| compound | space group | system | theory | remark | result | experimental value |
|---|---|---|---|---|---|---|
| magnesium zirconium nitride Mg4ZrN4 | P-1 | antisite Mg on the Zr sublattice | r2SCAN with HSE06 band edges | - | trap level E_t − E_v (2-/-) 1.40 eV; trap depth E_c − E_t (2-/-) 1.01 eV | - |
| zircon-type ScVO4 | - | Cr substituting for Sc | r2SCAN with HSE06 band edges | - | trap level E_t − E_v (2+/3+) 0.30 eV; trap depth E_c − E_t (2+/3+) 3.87 eV; trap level E_t − E_v (+/2+) 0.91 eV; trap depth E_c − E_t (+/2+) 3.26 eV; trap level E_t − E_v (0/+) 1.31 eV; trap depth E_c − E_t (0/+) 2.86 eV | - |
| Ag4SiO4 | P4_2/n | native Ag interstitial | r2SCAN with HSE06 band edges | - | trap level E_t − E_v (0/+) 1.61 eV; trap depth E_c − E_t (0/+) 0.24 eV | - |
| diamond cubic Si | Fd-3m | Bi on Si's site next to Zn on Si's site | r²SCAN | - | trap level E_t − E_v (-/0) 0.16 eV | - |
| strontium lanthanum indium oxide SrLaInO4 | Pca2_1 | Sr vacancy | HSE | further charges may be stable | trap level E_t − E_v (2+/3+) 0.82 eV; trap depth E_c − E_t (2+/3+) 3.49 eV; trap level E_t − E_v (2-/2+) 0.94 eV; trap depth E_c − E_t (2-/2+) 3.36 eV | - |
| Li3BO3 | P21/c | Zn on Li's site, site 4e at 0.22 0.02 0.89 | r2SCAN with HSE06 band edges | - | trap level E_t − E_v (-/+) 5.29 eV; trap depth E_c − E_t (-/+) 1.98 eV; trap level E_t − E_v (3-/-) 6.79 eV; trap depth E_c − E_t (3-/-) 0.48 eV | - |
| ordered Hf0.5Zr0.5O2 | Pc | pair made of Al substituting for Zr and Y substituting for Hf, ordered alloy phase | PBE0 | the host may rearrange around Al_Zr–Y_Hf(+1) | trap level E_t − E_v (0/+) 0.91 eV | - |
| DyAl3Cl12 | P3112 | Zr on Dy's site | r2SCAN+rVV10 with HSE06 band edges | 4f levels left out | trap level E_t − E_v (0/+) 2.56 eV; trap depth E_c − E_t (0/+) 3.15 eV; trap level E_t − E_v (-/0) 4.86 eV; trap depth E_c − E_t (-/0) 0.84 eV | - |
| MgTeO4 | P2/c | Sb substituting for Te | r2SCAN with HSE06 band edges | further charges may be stable | trap level E_t − E_v (-/0) 1.67 eV; trap depth E_c − E_t (-/0) 1.95 eV | - |
| diamond-cubic Ge | Fd-3m | C on Ge's site next to S on Ge's site | HSE | - | trap level E_t − E_v (0/+) 0.26 eV; trap depth E_c − E_t (0/+) 0.48 eV | - |
| 15R-SiC | R3m | As on Si's site, site 3a at 0 0 0.27 | HSE | - | trap level E_t − E_v (0/+) 2.81 eV; trap depth E_c − E_t (0/+) 0.05 eV | SiC (4H, P63mc): defect level below the conduction band 0.127 eV (for As, donor, cubic site), defect level below the conduction band 66.8 meV, or 0.0668 eV (for As, donor, hexagonal site) |
| ordered ZnSe0.75S0.25 | R3m | Ni substituting for Zn, position 3a, x/a = 0, y/b = 0, z/c = 0.25 | HSE | - | trap level E_t − E_v (-/0) 1.85 eV; trap depth E_c − E_t (-/0) 0.62 eV | - |